Calculated properties

According to HSE06 ΔSCF on r²SCAN+rVV10 geometries, a surface In atom (bonded to 2 P, and to F and N of the adsorbate; 0.5 Å below the adsorbate-free surface's top heavy atom) beside reacted NF3 (split into N (on In and P), 2 × F (on P) and F (on In)) on clean (110) surface of InP (0.68 nm⁻² coverage) (remark: its lab check passed, but had no case like this; its calibration, in a metal, may not carry over; other products may be lower) has a core-level In 3d5/2 binding energy (from the vacuum level of the adsorbate-free surface, calibrated to one measured line) of 449.33 eV.
At the r²SCAN ΔSCF on r²SCAN+rVV10 geometries level, a surface In atom (bonded to 5 O, and to Cl of the adsorbate; 0.8 Å below the adsorbate-free surface's top heavy atom; one of 2 alike) beside reacted SiCl4 (split into Cl3Si (on O) and Cl (on In)) on bare (111) slab of bixbyite-phase In₂O₃ (0.56 nm⁻² coverage) (remark: its lab check passed, but had no case like this; its calibration, in a metal, may not carry over; other products may be lower) shows a core-level In 3d5/2 binding energy (from the vacuum level of the adsorbate-free surface, calibrated to one measured line) of 449.34 eV.